{"compound": "BaZrO3", "space_group": "Pm-3m", "system": "on the lattice of BaNpO3", "observed": "unstrained BaZrO3 (cubic perovskite, Pm-3m): smallest direct gap = 5.3 eV (Gamma-Gamma)", "method": "HISS", "calculated smallest direct gap [eV]": 5.463}
{"compound": "Ga₂AuAgO₄", "space_group": "C2", "method": "DD-PBE0", "calculated smallest direct gap [eV]": 2.745}
{"compound": "ordered NaCdP₀.₅Sb₀.₅", "space_group": "R3m", "method": "N12-SX", "calculated smallest direct gap [eV]": 0.203}
{"compound": "ordered Ga₀.₇₅Al₀.₂₅Se₀.₆₂₅S₀.₃₇₅", "space_group": "P3m1", "method": "DFT (LDA)", "calculated smallest direct gap [eV]": 1.279}
{"compound": "C7H5P", "space_group": "Pc", "system": "on the lattice of C7H5As", "method": "r2SCAN+rVV10", "calculated smallest direct gap [eV]": 3.344}
{"compound": "In2Ga3P4As", "space_group": "Cm", "system": "at 6 GPa", "method": "evGW@r2SCAN", "calculated smallest direct gap [eV]": 2.268}
{"compound": "Al₃In₄P₄Sb₃", "space_group": "R3m", "method": "DFT-HSE06", "calculated smallest direct gap [eV]": 0.252}
{"compound": "Sc4Ta3NbO16", "space_group": "C2", "method": "Hartree-Fock", "calculated smallest direct gap [eV]": 13.62}